## La2Ni3 (space group Cmce), under uniaxial strain of +1% in the [001] direction
MS2 results
density of states within about 0.2 eV of the Fermi energy: 0.804 states/eV per atom